Compound, Symmetry, Method, Width of the hyperbolic frequency range [eV], "Mean ε2 over 800–2500 nm (interband only, no Drude term)"
rhombohedral Sr-Cu-Zn compound SrCu2Zn, "R3m, rhombohedral", DFT-r2SCAN, 0.00, 28
hexagonal Ca-Mg compound Ca3Mg, "P63/mmc, hexagonal", DFT-r2SCAN, 0.00, 30
AuAlSn, C2/m, DFT-r2SCAN, 0.00, 55
tetragonal Ba-Mg-Ag-In compound Ba2MgAg4In3, "P-4m2, tetragonal", DFT-r2SCAN, 0.00, 34
tetragonal zirconium nickel antimonide ZrNi5Sb, "P4/mmm, tetragonal", DFT-r2SCAN, 0.00, 46
tetragonal Ba-Ag compound BaAg12, "I4/mmm, tetragonal", DFT-r2SCAN, 0.00, 52
orthorhombic Sc-Rh compound Sc3Rh, "Pnma, orthorhombic", DFT-r2SCAN, 0.00, 32
Sr2Cu4GeSi3, P-4m2, DFT-r2SCAN, 0.00, 23